First-principles data

Calculations on the reaction O-H* + MoOF4 → O-MoOF3* + HF on amorphous SiO2 with 4.1 OH per nm² (1.45 nm² cell, gas at 10 Pa) with transition-state theory on HSE06-D3(BJ)//r²SCAN+rVV10 (remark: r2SCAN+rVV10 missed its lab check on sticking probabilities; one patch of a glass that a learned potential made; the slab has a lower form) yield a log10 of the net rate per site in s⁻¹, ignoring competing reactions (150 °C) of 4.3, a log10 of the net rate per site in s⁻¹, ignoring competing reactions (250 °C) of 4.0, a log10 of the net rate per site in s⁻¹, ignoring competing reactions (350 °C) of 3.4 and a log10 of the net rate per site in s⁻¹, ignoring competing reactions (450 °C) of 2.9.
With transition-state theory on optB88-vdW//r²SCAN+rVV10, we obtain for the reaction RuCp2 → C10H9Ru* + H* (by C-H scission, with the H going to the surface's N; RuCp2 = bis(cyclopentadienyl)ruthenium) at a full inhibitor layer of butylphosphonic acid (bound by BuPO3H2 → PC4H10O3* + ½ H2; 5.6 per nm²) on bare TiN(100) slab (cell footprint 1.78 nm², gas pressure set to 10 Pa) (remark: not checked against measurements; a surface atom is drawn up, over an unknown barrier; from a constrained structure, not a true saddle; its electronic state is in doubt; the final products' energy is unknown; with estimated vibrations) a log10 of the net rate per site in s⁻¹, ignoring competing reactions (150 °C) of -167.3, a log10 of the net rate per site in s⁻¹, ignoring competing reactions (250 °C) of -135.3 and a log10 of the net rate per site in s⁻¹, ignoring competing reactions (350 °C) of -113.5.
With transition-state theory on ωB97M-V//r²SCAN+rVV10, we obtain for the reaction FC6H4NH2 → FC6H4NH2* (which only swaps a proton with the surface) on a-HfO₂ with a surface OH coverage of 6.7 per nm² (cell footprint 1.19 nm², gas pressure set to 10 Pa) (remark: r2SCAN+rVV10 missed its lab check on sticking probabilities; a lower path may exist; one patch of a glass that a learned potential made; other bonds change too; the product can fall back, so it assumes a further step that takes 1 s; the saddle may be that of another motion; the step only swaps a proton, and leaves the molecule whole) a log10 of the net rate per site in s⁻¹, ignoring competing reactions (150 °C) of -1.2, a log10 of the net rate per site in s⁻¹, ignoring competing reactions (250 °C) of -0.7, a log10 of the net rate per site in s⁻¹, ignoring competing reactions (350 °C) of -2.8 and a log10 of the net rate per site in s⁻¹, ignoring competing reactions (450 °C) of -4.3.
Calculations on the reaction Zr(NMe2)4 → Zr(NMe2)3* + NMe2* (with further changes of bonds; Zr(NMe2)4 = tetrakis(dimethylamido)zirconium) on OH-covered Cu₂O(100) (5.6 bridging OH per nm²), a model for native Cu oxide (cell footprint 1.43 nm², gas pressure set to 10 Pa) with transition-state theory on rev-vdW-DF2//r²SCAN+rVV10 (remark: this method missed its lab check on sticking probabilities; crowded by its periodic images; includes a rearrangement of the surface; other bonds change too; the product can fall back, so it assumes a further step that takes 1 s; the saddle may be that of another motion; with estimated vibrations) yield a log10 of the net rate per site in s⁻¹, ignoring competing reactions (150 °C) of -1.6, a log10 of the net rate per site in s⁻¹, ignoring competing reactions (250 °C) of -5.0, a log10 of the net rate per site in s⁻¹, ignoring competing reactions (350 °C) of -7.3 and a log10 of the net rate per site in s⁻¹, ignoring competing reactions (450 °C) of -8.9.
Calculations on the reaction C2H5O* + H2O → EtOH + OH* at a full inhibitor layer of ethanol (bound by EtOH + OH* → C2H5O* + H2O; 5.4 per nm²) on a-Al₂O₃ with a surface OH coverage of 7.2 per nm² (cell footprint 1.11 nm², gas pressure set to 10 Pa) with transition-state theory on optB88-vdW//r²SCAN+rVV10 (remark: r2SCAN+rVV10 missed its lab check on layers' densities and losses; one patch of a glass that a learned potential made; the loss may only thin the layer; the reference surface relaxed to a lower form; the slab has a lower form) yield a log10 of the net rate per site in s⁻¹, ignoring competing reactions (150 °C) of 0.4, a log10 of the net rate per site in s⁻¹, ignoring competing reactions (250 °C) of 0.4, a log10 of the net rate per site in s⁻¹, ignoring competing reactions (350 °C) of 0.5 and a log10 of the net rate per site in s⁻¹, ignoring competing reactions (450 °C) of 0.6.
With transition-state theory on r²SCAN+rVV10, we obtain for the reaction Mo(CO)6 → Mo(CO)5* + CO* at a full inhibitor layer of 3-hexyne (bound by hexyne → C6H9* + ½ H2; 3.4 per nm²) on bare W(110) (1.48 nm² cell, gas at 10 Pa) (remark: not checked against measurements; a structure isn't fully relaxed; from a constrained structure, not a true saddle; other bonds change too; the product can fall back, so it assumes a further step that takes 1 s; with estimated vibrations) a log10 of the net rate per site in s⁻¹, ignoring competing reactions (150 °C) of -20.8, a log10 of the net rate per site in s⁻¹, ignoring competing reactions (250 °C) of -19.0 and a log10 of the net rate per site in s⁻¹, ignoring competing reactions (350 °C) of -18.4.
Calculations on the reaction CoCp(CO)2 → Co(C5H5)(CO)* + CO* (CoCp(CO)2 = dicarbonyl(cyclopentadienyl)cobalt) at a full inhibitor layer of acetylacetone (enol) (bound by Hacac → C5H7O2* + ½ H2; 2.5 per nm²) on bare Ru(0001) (1.57 nm² cell, gas at 10 Pa) with transition-state theory on optB88-vdW//r²SCAN+rVV10 (remark: not checked against measurements; from a constrained structure, not a true saddle; its electronic state is in doubt; the inhibitors move aside, over an unknown barrier; the top may be a constrained point on the way into the layer; with estimated vibrations) yield a log10 of the net rate per site in s⁻¹, ignoring competing reactions (150 °C) of -2.6, a log10 of the net rate per site in s⁻¹, ignoring competing reactions (250 °C) of -2.3 and a log10 of the net rate per site in s⁻¹, ignoring competing reactions (350 °C) of -2.5.
Calculations on the reaction Mo(CO)6 → Mo(CO)5* + CO* at a full inhibitor layer of 1,3-dimethylimidazol-2-ylidene (bound by IMe → C5H7N2* + ½ H2; 2.6 per nm²) on bare Mo(110) surface (cell footprint 1.54 nm², gas pressure set to 10 Pa) with transition-state theory on optB88-vdW//r²SCAN+rVV10 (remark: not checked against measurements; an unconfirmed saddle; the inhibitors move aside, over an unknown barrier; with estimated vibrations) yield a log10 of the net rate per site in s⁻¹, ignoring competing reactions (150 °C) of -13.4, a log10 of the net rate per site in s⁻¹, ignoring competing reactions (250 °C) of -11.5 and a log10 of the net rate per site in s⁻¹, ignoring competing reactions (350 °C) of -10.2.
Calculations on the reaction N-H* + EtI → N-C2H5* + HI (EtI = iodoethane) on amorphous Si₃N₄ surface with 4.3 NH₂ nm⁻² and 4.3 NH nm⁻² (cell footprint 1.16 nm², gas pressure set to 10 Pa) with transition-state theory on r²SCAN+rVV10 (remark: this method missed its lab check on sticking probabilities; its edge-sharing tetrahedra may be unusually reactive; one patch of a glass that a learned potential made; the adsorbed product is no minimum; the slab has a lower form) yield a log10 of the net rate per site in s⁻¹, ignoring competing reactions (150 °C) of -8.1, a log10 of the net rate per site in s⁻¹, ignoring competing reactions (250 °C) of -6.5, a log10 of the net rate per site in s⁻¹, ignoring competing reactions (350 °C) of -5.4 and a log10 of the net rate per site in s⁻¹, ignoring competing reactions (450 °C) of -4.6.
Calculations on the reaction MeSH → SMe* + H* (by S-H scission; MeSH = methanethiol) on bare Cu(111) (0.88 nm² cell, gas at 10 Pa) with transition-state theory on rev-vdW-DF2//r²SCAN+rVV10 (remark: this method missed its lab check on sticking probabilities; assumes that the H is carried off) yield a log10 of the net rate per site in s⁻¹, ignoring competing reactions (150 °C) of 4.2, a log10 of the net rate per site in s⁻¹, ignoring competing reactions (250 °C) of 3.7, a log10 of the net rate per site in s⁻¹, ignoring competing reactions (350 °C) of 3.4 and a log10 of the net rate per site in s⁻¹, ignoring competing reactions (450 °C) of 3.2.
With transition-state theory on r²SCAN+rVV10, we obtain for the reaction O-H* + Ti(NMe2)4 → O-Ti(NMe2)3* + HNMe2 (Ti(NMe2)4 = tetrakis(dimethylamido)titanium) at a full inhibitor layer of bis(dimethylamino)dimethylsilane (bound by SiMe2(NMe2)2 + H* → SiC4H12N* + C2H7N; 2.0 per nm²) on a-TiO₂ with a surface OH coverage of 4.1 per nm² (cell footprint 1.46 nm², gas pressure set to 10 Pa) (remark: not checked against measurements; one patch of a glass that a learned potential made; with estimated vibrations) a log10 of the net rate per site in s⁻¹, ignoring competing reactions (150 °C) of -2.3, a log10 of the net rate per site in s⁻¹, ignoring competing reactions (250 °C) of -3.0 and a log10 of the net rate per site in s⁻¹, ignoring competing reactions (350 °C) of -3.5.